monoclinic BaSrCu2S3 (P21) / r2SCAN / heat of formation -1.43 eV per atom
triclinic PtSi2As4 (P-1) / r2SCAN+rVV10 / atomic volume 21.6 A^3/atom
CoP (Pnma) / PBEsol with the coupling to phonons / Sommerfeld coefficient 2.97 mJ/(mol K²)
tetragonal Sr2ScO3 (P4/nmm) / r2SCAN / atomic volume 18.5 A^3/atom